crystal; space group; theory; result
Fe2La2P2N; C2/m; r2SCAN + SOC; "orbital moments (spins along [1 0.43 0.09], Fe) 0.068 μB; orbital moments (spins along [0.02 1 0.24], Fe) 0.062 μB"
CrVP2O8F2; P-1; r2SCAN + SOC; "orbital moments (spins along [1 −0.14 −0.05], Cr) -0.028 μB; orbital moments (spins along [1 −0.14 −0.05], V) -0.003 μB; orbital moments (spins along [−0.15 1 −0.72], Cr) -0.029 μB; orbital moments (spins along [−0.15 1 −0.72], V) -0.003 μB"
AlFe14Si; P4/mmm; r2SCAN + SOC; "orbital moments (spins along c, Si) -0.002 μB; orbital moments (spins along a, Si) -0.002 μB"
Sc3Fe4P4; Immm; r2SCAN + SOC; "orbital moments (spins along a, Fe) 0.057 μB; orbital moments (spins along b, Fe) 0.060 μB"
Rh3Fe2Cr; Cmmm; r2SCAN + SOC; "orbital moments (spins along c, Cr) 0.006 μB; orbital moments (spins along a, Cr) 0.014 μB"
ZrMnSe3; P2_1/m; r2SCAN + SOC; "orbital moments (spins along [1 0 0.32], Mn) 0.017 μB; orbital moments (spins along [1 0 0.32], Zr) 0.001 μB; orbital moments (spins along [−0.39 0 1], Mn) 0.013 μB; orbital moments (spins along [−0.39 0 1], Zr) -0.004 μB"
TlMnScF6; P312; r2SCAN + SOC; "orbital moments (spins along c, Mn) 0.002 μB; orbital moments (spins along [1 −1 0], Mn) 0.002 μB"
V4SbSe8; I-4m2; r2SCAN + SOC; "orbital moments (spins along c, Sb) -0.003 μB; orbital moments (spins along a, Sb) -0.001 μB"
Fe3PdP4; Pm; r2SCAN + SOC; orbital moments (spins along [1 0 0.05], Pd) 0.004 μB
Al4Co5Mn; P4/mmm; r2SCAN + SOC; "orbital moments (spins along c, Mn) 0.013 μB; orbital moments (spins along a, Mn) 0.013 μB"
Al2FeTi2; I4_1/amd; r2SCAN + SOC; "orbital moments (spins along c, Fe) 0.016 μB; orbital moments (spins along a, Fe) 0.015 μB"
Co2TiMg; P4/mmm; r2SCAN + SOC; "orbital moments (spins along [1 −1 0], Co) 0.041 μB; orbital moments (spins along c, Co) 0.043 μB"
Zn9AgMn2; P4/mmm; r2SCAN + SOC; "orbital moments (spins along c, Mn) 0.011 μB; orbital moments (spins along a, Mn) 0.009 μB"
Cu2Pd9V; P4/mmm; r2SCAN + SOC; "orbital moments (spins along c, V) 0.015 μB; orbital moments (spins along a, V) 0.025 μB"
antifluorite ReK2Cl6; -; r2SCAN + SOC; "orbital moments (spins along c, Re) -0.108 μB; orbital moments (spins along c, Cl) 0.010 μB; orbital moments (spins along [110], Re) -0.110 μB; orbital moments (spins along [110], Cl) 0.010 μB"
CoRh3Pt; Cmcm; r2SCAN + SOC; "orbital moments (spins along b, Pt) 0.025 μB; orbital moments (spins along c, Pt) 0.018 μB"